Computed values

compound, symmetry, case, measured, method, remark, result
FeS, P63/mmc, -, "FeS (troilite, P-62c): density = 4.7 g/cm³", GGA-PBEsol, -, calculated density 6.214 g cm⁻³; mean nearest-neighbor separation 2.275 Å; lattice parameter along the a axis 3.288 Å; lattice parameter c 5.017 Å; average distance from the Fe site to its 6 nearest neighbors 2.275 Å
GeWS2Se2, C2/m, -, -, r²SCAN+rVV10, -, calculated density 6.201 g cm⁻³; mean nearest-neighbor separation 2.462 Å; lattice parameter along the a axis 13.15 Å; cell parameter along the b axis 3.426 Å; lattice parameter c 6.358 Å; β angle of the conventional unit cell 116.5 °
Cu2HgPbSe2Te2, C2, -, -, r²SCAN, -, calculated density 6.961 g cm⁻³; mean nearest-neighbor separation 2.535 Å; lattice parameter along the a axis 13.59 Å; cell parameter along the b axis 6.100 Å; lattice parameter c 6.098 Å; β angle of the conventional unit cell 116.5 °
CdOsCl6, R-3, -, -, r²SCAN, -, calculated density 4.610 g cm⁻³; mean nearest-neighbor separation 2.378 Å; lattice parameter along the a axis 6.168 Å; lattice parameter c 16.90 Å; average distance from the Cl site to the atoms in its nearest-neighbour shell 2.337 Å
MnTiCu, P4/nmm, -, -, r²SCAN, -, calculated density 7.065 g cm⁻³; mean nearest-neighbor separation 2.498 Å; lattice parameter along the a axis 2.874 Å; lattice parameter c 9.469 Å; average distance from the Mn site to its 13 nearest neighbors 2.571 Å
intermetallic TiPt2Al, P4/mmm, -, -, r²SCAN, -, calculated density 13.07 g cm⁻³; mean nearest-neighbor separation 2.664 Å; lattice parameter along the a axis 2.864 Å; lattice parameter c 7.201 Å; average distance from the Pt site to its 13 nearest neighbors 2.805 Å
intermetallic CaPb3, Pm-3m, ε_biax = -1% in the (001) plane, -, GGA-PBEsol, -, calculated density 9.611 g cm⁻³; mean nearest-neighbor separation 3.407 Å; minimum first-shell distance around Pb 3.407 Å; d_max from Pb to its first coordination shell 3.445 Å; strain perpendicular to the (001) plane 1.219 %
Rh5Ni4, C2/m, -, -, GGA-PBEsol, -, calculated density 11.32 g cm⁻³; mean nearest-neighbor separation 2.560 Å; lattice parameter along the a axis 8.182 Å; cell parameter along the b axis 3.627 Å; lattice parameter c 7.818 Å; β angle of the conventional unit cell 108.6 °
FeB-type HfSi, Pnma, -, density = 10.28 g/cm³ (X-ray), GGA-PBEsol, doubtful, calculated density 10.29 g cm⁻³
FeNi, Pm-3m, -, "FeNi (tetrataenite, P4/mmm): density = 8.28 g/cm³", GGA-PBEsol, -, calculated density 8.517 g cm⁻³; mean nearest-neighbor separation 2.439 Å; lattice parameter along the a axis 2.816 Å; average distance from the Ni site to its 8 nearest neighbors 2.439 Å
gallium yttrium nitride GaY2N3, Amm2, -, -, r²SCAN, -, calculated density 5.232 g cm⁻³; mean nearest-neighbor separation 2.161 Å; lattice parameter along the a axis 4.816 Å; cell parameter along the b axis 3.805 Å; lattice parameter c 20.06 Å; average distance from the Y site to the atoms in its nearest-neighbour shell 2.271 Å
platinum telluride PtTe2, P63/mmc, -, "PtTe2 (moncheite, P-3m1): density = 10.16 g/cm³", r²SCAN+D3(BJ), -, calculated density 9.713 g cm⁻³; mean nearest-neighbor separation 2.716 Å; lattice parameter along the a axis 3.861 Å; lattice parameter c 11.93 Å; shortest interatomic distance involving Pt 2.716 Å
Ga5B2P4Sb3, R3m, -, -, r²SCAN, -, calculated density 4.895 g cm⁻³; mean nearest-neighbor separation 2.290 Å; lattice parameter along the a axis 3.878 Å; lattice parameter c 67.15 Å; average distance from the B site to its 4 nearest neighbors 2.301 Å
molybdenum palladium telluride MoPd5Te, P4/mmm, -, -, r²SCAN, -, calculated density 10.39 g cm⁻³; mean nearest-neighbor separation 2.761 Å; lattice parameter along the a axis 3.900 Å; lattice parameter c 7.937 Å; average distance from the Mo site to its 12 nearest neighbors 2.754 Å
ordered Mo0.5W0.5RuNi2Si5, C2, -, -, r²SCAN, -, calculated density 6.497 g cm⁻³; mean nearest-neighbor separation 2.363 Å; lattice parameter along the a axis 5.536 Å; cell parameter along the b axis 16.63 Å; lattice parameter c 5.540 Å; β angle of the conventional unit cell 91.02 °
intermetallic Hf2RhCu3, P4mm, -, -, r²SCAN, -, calculated density 11.87 g cm⁻³; mean nearest-neighbor separation 2.679 Å; lattice parameter along the a axis 3.321 Å; lattice parameter c 8.247 Å; average distance from the Cu site to its 10 nearest neighbors 2.720 Å
SnSTe, P3m1, -, -, r²SCAN+D3(BJ), -, calculated density 5.600 g cm⁻³; mean nearest-neighbor separation 2.729 Å; lattice parameter along the a axis 3.881 Å; average distance from the Sn site to its 3 nearest neighbors 2.646 Å
intermetallic V3Fe4, I4/mmm, -, -, GGA-PBEsol, doubtful, calculated density 7.710 g cm⁻³; mean nearest-neighbor separation 2.443 Å; lattice parameter along the a axis 2.875 Å; lattice parameter c 19.61 Å; average distance from the V site to its 8 nearest neighbors 2.484 Å
chalcopyrite AgAlS2, I-42d, -, "density = 3.94 g/cm³ (chalcopyrite), a = 5.707, c = 10.28 Å (chalcopyrite, 298 K)", GGA-PBEsol, -, calculated density 3.995 g cm⁻³; mean nearest-neighbor separation 2.324 Å; lattice parameter along the a axis 5.627 Å; lattice parameter c 10.45 Å; shortest interatomic distance involving Ag 2.509 Å
ordered ZnS0.75Te0.125Se0.125, Pm, -, -, r²SCAN, -, calculated density 4.571 g cm⁻³; mean nearest-neighbor separation 2.358 Å; lattice parameter along the a axis 6.389 Å; cell parameter along the b axis 7.783 Å; lattice parameter c 6.735 Å; β angle of the conventional unit cell 90.01 °
C2N2Te4, P21/c, -, -, rVV10, -, calculated density 4.027 g cm⁻³; mean nearest-neighbor separation 1.796 Å; lattice parameter along the a axis 9.493 Å; cell parameter along the b axis 9.172 Å; lattice parameter c 11.46 Å; β angle of the conventional unit cell 111.7 °
WAlO4, Cm, -, WAlO4 (C2/m): density = 7.69 g/cm³ (single crystal), r²SCAN, -, calculated density 7.477 g cm⁻³; mean nearest-neighbor separation 1.911 Å; lattice parameter along the a axis 13.01 Å; cell parameter along the b axis 5.770 Å; lattice parameter c 9.186 Å; β angle of the conventional unit cell 134.9 °
ordered Mg0.8Zn0.2Se, R-3m, -, -, r²SCAN, -, calculated density 4.610 g cm⁻³; mean nearest-neighbor separation 2.711 Å; lattice parameter along the a axis 3.844 Å; lattice parameter c 47.06 Å; average distance from the Mg site to its 6 nearest neighbors 2.728 Å
Ru2Pt3Ag3, Pmm2, -, -, GGA-PBEsol, -, calculated density 15.16 g cm⁻³; mean nearest-neighbor separation 2.719 Å; lattice parameter along the a axis 4.560 Å; cell parameter along the b axis 5.494 Å; lattice parameter c 4.856 Å; average distance from the Pt site to its 12 nearest neighbors 2.778 Å
CdGa2, I4/mmm, -, -, r²SCAN, -, calculated density 7.212 g cm⁻³; mean nearest-neighbor separation 2.929 Å; lattice parameter along the a axis 3.071 Å; lattice parameter c 12.30 Å; average distance from the Cd site to its 14 nearest neighbors 3.191 Å
Mg2SnSe4, Cmc21, -, -, HSE, -, calculated density 4.832 g cm⁻³; mean nearest-neighbor separation 2.643 Å; lattice parameter along the a axis 3.895 Å; cell parameter along the b axis 13.01 Å; lattice parameter c 13.11 Å; average distance from the Se site to the atoms in its nearest-neighbour shell 2.719 Å
ordered Mg0.125Hg0.875O, Cm, -, -, r²SCAN, -, calculated density 9.883 g cm⁻³; mean nearest-neighbor separation 2.059 Å; lattice parameter along the a axis 11.86 Å; cell parameter along the b axis 7.482 Å; lattice parameter c 7.895 Å; β angle of the conventional unit cell 131.7 °
intermetallic PdAuSn6, R-3, -, -, GGA-PBEsol, -, calculated density 8.687 g cm⁻³; mean nearest-neighbor separation 2.679 Å; lattice parameter along the a axis 6.569 Å; lattice parameter c 15.58 Å; average distance from the Au site to its 6 nearest neighbors 2.779 Å
silver zinc tantalum oxide AgZnTaO4, I-4, -, -, HSE, -, calculated density 5.824 g cm⁻³; mean nearest-neighbor separation 1.947 Å; lattice parameter along the a axis 5.238 Å; lattice parameter c 8.693 Å; average distance from the Ta site to its 4 nearest neighbors 1.852 Å
Hf2ZrSiSe8, P-42m, -, -, HSE, -, calculated density 6.850 g cm⁻³; mean nearest-neighbor separation 2.520 Å; lattice parameter along the a axis 6.433 Å; lattice parameter c 6.492 Å; average distance from the Se site to the atoms in its nearest-neighbour shell 2.577 Å
intermetallic CrCu5, C2/m, -, -, r²SCAN, -, calculated density 8.438 g cm⁻³; mean nearest-neighbor separation 2.550 Å; lattice parameter along the a axis 4.472 Å; cell parameter along the b axis 7.713 Å; lattice parameter c 4.463 Å; β angle of the conventional unit cell 109.1 °
Ge2CdO2I2, C2/m, -, -, r²SCAN+rVV10, -, calculated density 5.586 g cm⁻³; mean nearest-neighbor separation 2.247 Å; lattice parameter along the a axis 12.43 Å; cell parameter along the b axis 3.829 Å; lattice parameter c 8.095 Å; β angle of the conventional unit cell 123.0 °